Task: estimate the B3LYP-D4/C-PCM with no outer waters result for [Pd(C2H3O2)2(H2O)2]⁰(aq) (square planar, singlet, ligand bound by 2 carboxyl O; ligand, in any protonation state: acetate).
Answer: length of the bond between Pd and the carboxyl O of the ligand 2.021 Å and r(Pd–O_water) 2.050 Å